La2MnCrO6 (space group P-1)
functional: r²SCAN+U
elastic constant (C24): -0.8 GPa
elastic constant (C25): -3.0 GPa
elastic constant (C26): -12.6 GPa
elastic constant (C34): -6.1 GPa
elastic constant (C35): 4.4 GPa
elastic constant (C36): -7.8 GPa

Fe7Co4Ga (space group P-1)
functional: r2SCAN
elastic constant (C24): -0.1 GPa
elastic constant (C25): 1.2 GPa
elastic constant (C26): 15.4 GPa
elastic constant (C34): -3.6 GPa
elastic constant (C35): -5.3 GPa
elastic constant (C36): 28.9 GPa

La2Ir4ZnAs3 (space group P-4m2)
functional: r2SCAN
elastic constant (C11): 237 GPa
elastic constant (C12): 111 GPa
elastic constant (C13): 135 GPa
elastic constant (C33): 235 GPa
elastic constant (C44): 71.9 GPa
elastic constant (C66): 61.6 GPa

La2Y2In (space group R-3m)
functional: r2SCAN
elastic constant (C11): 79.1 GPa
elastic constant (C12): 27.8 GPa
elastic constant (C13): 12.7 GPa
elastic constant (C33): 73.1 GPa
elastic constant (C44): 21.0 GPa
elastic constant (C14): -12.9 GPa